First-principles data

1. 4H-carborundum, chlorine-fluorine pair ($\mathrm{Cl_{C}}$–$\mathrm{F_{i}}$), 4H polytype, charge +1, spin 1/2, on the hexagonal site of C, about C1 symmetry, nucleus: C with 4 Si at 1.86 to 1.90 Å, 4.38 Å from the atom with the most spin: HSE ¹³C hyperfine A-tensor eigenvalue closest to zero 29.0 MHz, intermediate-magnitude principal value of the ¹³C hyperfine tensor 29.3 MHz, A(¹³C) principal value (largest in magnitude) 32.1 MHz, core-polarization contribution to the ¹³C isotropic hyperfine coupling constant -0.05 MHz
2. palladium segregated at the Cu(111)∥Al-terminated wz-AlN(0001) coincidence interface, 1 solute per 0.72 nm², 13:9 surface unit cell match, twist angle 13.9°, AlN strain -2.2% and -2.2%: r²SCAN (remark: this method missed its lab check; an idealized interface, with no sites tried inside the AlN; the conductor would break within itself first) Rice-Wang strengthening energy per solute atom (positive = strengthening, negative = embrittling), solute remaining on the Cu surface 0.21 eV, W$_{sep}$(segregated) − W$_{sep}$(clean), solute on the Cu free surface 0.05 J m-2
3. zinc blende indium monophosphide (F$\bar{4}$3m), carbon-silicon pair ($\mathrm{C_{P}}$–$\mathrm{Si_{In}}$), charge 0, C3v symmetry, local vibrational mode: the 3rd highest of 6 found about its light atoms, 2-fold degenerate: r²SCAN (remark: further local modes may be missing) ν$_{harm}$ 362 1/cm, harmonic mode frequency ω (64-site supercell, Brillouin zone sampled at one point) 365 1/cm, harmonic LVM frequency (defect carbon as ¹³C instead of ¹²C) 362 1/cm, harmonic vibrational frequency with silicon-30 substituted for the defect's silicon-28 atom 356 1/cm
4. amorphous SiO$_2$ surface with 4.1 fluorine atoms per square nanometer, etch step (*O)2SiF2 + CF2(g) → (*O)SiF2-CF2-*O (CF2 inserting into the Si-O back bond; once the site has reacted with 1 HF), initial bond lengths of one Si at the site: Si–F 1.56, 1.57 Å and Si–O 1.60, 1.60 Å, 1.60 Å bond cleaved, 1.45 nm² cell: r²SCAN+rVV10 (remark: one edge is a state of the slab's back; one patch of a glass that a learned potential made; one site of one small amorphous model; the surface is metastable, as it has a lower form) highest occupied orbital energy of the initial slab on the absolute vacuum scale -8.84 eV, E$_{LUMO}$ − E$_{vac}$ of the slab before reaction -2.33 eV
5. near-interface W_Zn plus H in an a-Al$_2$O$_3$/a-InGaZn$_4$O$_7$ stack, 6.9 Å into the a-InGaZn$_4$O$_7$ from interface 1: r²SCAN (remark: one site in one model; shallow levels aren't counted) stable defect charge from VBM to CBM of amorphous InGaZn$_4$O$_7$ 5 e
6. single Sn_Ti substitution 2.2 Å below the (100) surface of TiN: RPBE on rescaled rev-vdW-DF2 geometries (remark: the same calculation in rev-vdW-DF2 missed its lab check on pure metals) energy change on replacing one titanium atom with tin (source: solid α-tin, sink: solid titanium) 7.15 eV, energy change on moving the impurity to this site from an equivalent site 4.2 Å below the surface 0.35 eV
7. amorphous Ga-Zn mixed oxide with a molar Ga-to-Zn ratio of 5:1, Ga atom (bonded to 4 O; 3.83 Å from the defect) at interstitial H (charge -1; as a hydroxyl; nearest metals Ga at 2.5 Å, Zn at 2.5 Å, Ga at 2.6 Å, Ga at 2.7 Å and Ga at 2.9 Å): LAK on r²SCAN geometries (remark: such values missed their lab check; a learned potential made the glass; metals trap two of the electrons) ⁷¹Ga quadrupole coupling constant (C_Q) 16.1 MHz
8. hydroxylated monoclinic HfO2(001), with 7.6 bridging OH per nm², then modified (added HCl: 5.7 per nm²), recoil ejection of H2O from the surface, outward momentum normal to the surface imparted to the entire H$_2$O moiety, attached via 1 O–Hf bond with its O lying 1.14 Å beneath the topmost atom, 1.06 nm² simulation cell, 0 K: RPBE on r²SCAN geometries (remark: not checked against measurements) neutral H$_2$O removal energy at frozen geometry 1.23 eV